Calculated properties

According to DFT-PBE, ordered In₀.₇₅Ga₀.₂₅Bi (space group P-43m) (same cell size and shape as In₃GaSb₄) has a mean nearest-neighbour distance of 2.779 angstrom and an average nearest-neighbor distance at the 4-coordinate Bi site of 2.830 angstrom. According to r2SCAN+D3(BJ), NbW₃S₈ (space group Cm) (uniaxial strain ∥ [010]: -3%, transverse dimensions constant) has a mean nearest-neighbour distance of 2.394 angstrom, a smallest first-neighbour distance of tungsten of 2.389 angstrom and a d_max from W to its first coordination shell of 2.416 angstrom.